Computed values

amorphous InGaZnO4 of low density (5.24 g/cm³), In atom (neighbours O at 2.03, 2.09, 2.14, 2.19 and 2.34 Å; H at 2.29 Å; nearest metal Ga at 2.99 Å; 2.29 Å from the defect) at interstitial H (charge 0; as H on metal; nearest metals In at 2.3 Å, Ga at 3.1 Å, In at 3.1 Å, Zn at 3.2 Å and In at 3.2 Å) by r2SCAN meta-GGA (remark: a learned potential made the glass; this method's Ga and In couplings were 30 to 70% too small in two measured radicals; the isotropic part lacks core polarization; this form is never the stable one in HSE06) => A_iso(¹¹⁵In) -272 MHz, ¹¹⁵In HFCC (smallest-magnitude principal component) -251 MHz, intermediate-magnitude principal value of the ¹¹⁵In hyperfine tensor -283 MHz, largest-magnitude eigenvalue of the In-115 hyperfine matrix -283 MHz